Calculated properties

r²SCAN+rVV10 predicts that cesium mercury tin sulfide (Cs2HgSnS4) (I-42m) has a ΔEf of -0.91 eV atom⁻¹. r2SCAN meta-GGA predicts that Ti3WC (Pm-3m) has a ΔEf of -0.25 eV atom⁻¹. r²SCAN+rVV10 predicts that rubidium niobium vanadium oxide (Rb5Nb4VO15) (Pm) has a density ρ of 4.72 g/cc, an E_compound − E_competing phases of 27 meV/atom and a cohesive energy (E_coh) of 5.86 eV atom⁻¹. r2SCAN meta-GGA gives the Zr-Pt-In compound Zr2Pt2In (P42/mnm) a mean atomic volume of 19.4 A^3/atom.